Calculated properties

Calculations on Si3Ge in the P-4m2 structure with 6.25% substitution of Ge by V (7.5×10²⁰ cm⁻³) (chemically ordered alloy, periodic neutral impurities, r2SCAN lattice of the undoped host, spin-orbit coupling neglected) with TASK on r2SCAN geometries (remark: not checked against measurements) yield a calculated E_g (undoped host) of 0.757 eV. With HSE06 on r2SCAN geometries, we obtain for InAlP2, P-4m2 phase, with 6.25% of P replaced by Si (1.4 × 10^21 cm^-3) (chemically ordered alloy, periodic neutral impurities, r2SCAN lattice of the undoped host, spin-orbit coupling neglected) (remark: not checked against measurements) a calculated E_g (undoped host) of 2.266 eV. Calculations on Ti-doped InAs (F-43m, 5.6×10²⁰ cm⁻³, 3.12% of In sites substituted) (periodic array of neutral dopants, undoped r2SCAN+rVV10 lattice, site symmetry -42m, no SOC) with LAK on r2SCAN geometries (remark: not checked against measurements) yield a calculated E_g (undoped host) of 0.588 eV. Calculations on SiGe (F-43m) with Mn on 3.12% of the Ge sites (7.3×10²⁰ cm⁻³) (ordered alloy, periodic array of neutral dopants, at the undoped r2SCAN lattice, no spin-orbit coupling) with r2SCAN (remark: not checked against measurements) yield a calculated E_g (undoped host) of 0.774 eV. Calculations on α-Ga2O3 (R-3c) with 1.56 at.% of the Ga sublattice occupied by Sn (6.5×10^20 cm^-3) (neutral dopants on a regular lattice, r2SCAN cell of the dopant-free crystal, SOC off) with LAK on r2SCAN geometries (remark: not checked against measurements) yield a calculated E_g (undoped host) of 3.834 eV. With r2SCAN, we obtain for Zr-doped InP (F-43m, 6.1×10²⁰ cm⁻³, 3.12% of In sites substituted) (periodic array of neutral dopants, undoped r2SCAN+rVV10 lattice, site symmetry -42m, no SOC) (remark: not checked against measurements) a calculated E_g (undoped host) of 1.076 eV. Calculations on Ge-doped AlSb (F-43m, 6.25% of Al sites substituted, 1.1×10²¹ cm⁻³) (periodically repeated neutral impurity, at the pure host's r2SCAN+rVV10 lattice constants, SOC not included) with HSE06 on r2SCAN geometries (remark: not checked against measurements) yield a calculated E_g (undoped host) of 1.738 eV. With r2SCAN, we obtain for Mg-doped AlP (F-43m, 3.8×10²⁰ cm⁻³, 1.56% of Al sites substituted) (neutral dopants on a regular lattice, r2SCAN cell of the dopant-free crystal, SOC off) (remark: not checked against measurements) a calculated E_g (undoped host) of 1.933 eV. With r2SCAN, we obtain for AlSb (F-43m) with Be on 1.56% of the Al sites (2.7×10²⁰ cm⁻³) (periodic array of neutral dopants, at the undoped r2SCAN+rVV10 lattice, no spin-orbit coupling) (remark: not checked against measurements) a calculated E_g (undoped host) of 1.469 eV. With TASK on r2SCAN geometries, we obtain for S-doped AlSb (F-43m, 2.7×10²⁰ cm⁻³, 1.56% of Sb sites substituted) (periodically repeated neutral impurity, at the pure host's r2SCAN+rVV10 lattice constants, SOC not included) (remark: not checked against measurements) a calculated E_g (undoped host) of 2.083 eV. With TASK on r2SCAN geometries, we obtain for InGaZnO4 (R3m) with Y on 11.1% of the In sites (1.4×10²¹ cm⁻³) (crystal with Ga and Zn in separate layers, periodic array of neutral dopants, at the undoped r2SCAN lattice, no spin-orbit coupling) (remark: not checked against measurements) a calculated E_g (undoped host) of 2.672 eV and a calculated E_g between filled and empty bands (doped supercell, sampled k-points) of 2.820 eV.